Calculated properties

Compound  System  Theory  Remark  Result
gaseous Cp  name: cyclopentadienyl radical  ωB97M-V//ωB97X-D3(BJ)  -  C 2p share of the orbital emptied by vertical ionization 99 %; root-mean-square radius of the orbital emptied by vertical ionization 1.6 Å
Al/Sc co-doped HfO$_{2}$ (6.25/6.25 cat.%, antipolar o-phase, Pbca) with 3.12% of its O sites vacant for charge balance  no applied stress, one SQS realization with cell contents Hf$_{28}$Al$_{2}$Sc$_{2}$O$_{62}$  DFT (LDA)  not checked against measurements  energy relative to the polar Pca21 phase -7.1 meV per formula unit
a-InGaZnO (In:Ga:Zn = 5:1:6)  Zn atom (bonded to 4 O; 3.26 Å from the defect) at interstitial H (charge -1; as a hydroxyl; nearest metals In at 2.6 Å, Zn at 2.6 Å, In at 2.7 Å, Zn at 2.7 Å and In at 2.8 Å)  DFT-r2SCAN  not checked against measurements; a learned potential made the glass; the structure isn't a minimum in HSE06; it may ionize in a larger cell; metals trap two of the electrons, and in HSE06 such forms are almost never as stable as charge +1; without the cell's charged background, about 0.2 eV higher per unit of positive charge; with the core hole its sign may differ  initial-state Zn 1s binding-energy shift (relative to its element's mean in the defect-free film) -0.20 eV; initial-state Zn 1s binding-energy shift (relative to the same atom without the defect) 0.09 eV
ZnMe2 adsorbed on bare TiN(100)  coverage 0.86 per nm², intact  r²SCAN+rVV10  this method missed its lab check  adsorption energy (negative if bound) -1.08 eV